Calculated properties

Calculations on a Ga atom (bonded to 5 O at 1.84 to 2.25 Å) in amorphous ternary oxide containing gallium and zinc in a mole ratio of 5 to 1 (melt-quench model no. 1, without defects) with LAK on r²SCAN geometries (remark: such values missed their lab check; a learned potential made the glass) yield a quadrupole coupling C_Q of ⁷¹Ga of 17.2 MHz.
With LAK on r²SCAN geometries, we obtain for a Ga atom (bonded to 4 O; 2.82 Å from the defect) at interstitial H (charge +1; as a hydroxyl; nearest metals Ga at 2.4 Å, Ga at 2.7 Å, Zn at 2.7 Å, Ga at 2.8 Å and Ga at 3.2 Å) in am-InGaZnO4 (remark: such values missed their lab check; a learned potential made the glass; includes a lasting rearrangement of the glass) a quadrupole coupling C_Q of ⁷¹Ga of 21.6 MHz.
With r²SCAN, we obtain for a Ga atom (bonded to 4 O; 2.72 Å from the defect) at an O vacancy (charge +2; the missing O was bonded to 2 In, 1 Ga and 1 Zn; nearest metals Zn at 2.1 Å, In at 2.5 Å, In at 2.5 Å, Ga at 2.7 Å and In at 3.5 Å) in a-InGaZnO (In:Ga:Zn = 3:1:1) (remark: such values missed their lab check; a learned potential made the glass; includes a lasting rearrangement of the glass) a quadrupole coupling C_Q of ⁷¹Ga of 22.1 MHz and a field-gradient asymmetry η of 0.11.
With r²SCAN, we obtain for a Ga atom (bonded to 4 O; 3.69 Å from the defect) at an O vacancy holding one H (charge -1; as H on metal; the missing O was bonded to 3 Ga; nearest metals Ga at 1.1 Å, Ga at 1.6 Å, Ga at 2.5 Å, Ga at 3.1 Å and Ga at 3.4 Å) in amorphous Ga2O3 (remark: such values missed their lab check; a learned potential made the glass; metals trap two of the electrons, and in HSE06 such forms are almost never as stable as charge +1) a quadrupole coupling C_Q of ⁷¹Ga of 31.7 MHz and a field-gradient asymmetry η of 0.89.
With LAK on r²SCAN geometries, we obtain for a Ga atom (bonded to 4 O; to 5 O without the defect; 2.49 Å from the defect) at an O vacancy holding two H (charge +2; as one H on metal and a hydroxyl; the missing O was bonded to 1 In and 2 Ga; nearest metals Ga at 1.8 Å, In at 2.1 Å, Ga at 2.2 Å, In at 3.3 Å and Ga at 3.6 Å) in amorphous ternary oxide containing indium and gallium in a mole ratio of 1 to 2 (remark: such values missed their lab check; a learned potential made the glass; the structure isn't a minimum in HSE06) a quadrupole coupling C_Q of ⁷¹Ga of 29.1 MHz.
With HSE06 on r²SCAN geometries, we obtain for a Ga atom (bonded to 4 O; 2.96 Å from the defect) at interstitial H (charge +1; as a hydroxyl; nearest metals Zn at 2.4 Å, Ga at 2.5 Å, In at 2.6 Å, In at 2.9 Å and Ga at 3.0 Å) in a-InGaZnO (In:Ga:Zn = 3:2:1) (remark: such values missed their lab check; a learned potential made the glass; the sign means little, as η is near 1) a quadrupole coupling C_Q of ⁷¹Ga of -12.6 MHz.
Calculations on a Ga atom (bonded to 4 O; 3.81 Å from the defect) at interstitial H (charge +1; as a hydroxyl; nearest metals Ga at 2.4 Å, In at 2.7 Å, In at 2.7 Å, Ga at 3.0 Å and Zn at 3.3 Å) in a-InGaZnO (In:Ga:Zn = 1:3:2) with r²SCAN (remark: such values missed their lab check; a learned potential made the glass) yield a quadrupole coupling C_Q of ⁷¹Ga of 11.6 MHz and a field-gradient asymmetry η of 0.23.
Calculations on a Ga atom (bonded to 4 O; 3.17 Å from the defect) at interstitial H (charge -1; as H on metal; nearest metals Ga at 1.7 Å, Zn at 1.8 Å, Zn at 2.7 Å, Ga at 3.0 Å and Ga at 3.1 Å) in a-InGaZnO (In:Ga:Zn = 2:2:1) with LAK on r²SCAN geometries (remark: such values missed their lab check; a learned potential made the glass; usually not the lowest form at this charge) yield a quadrupole coupling C_Q of ⁷¹Ga of -14.8 MHz.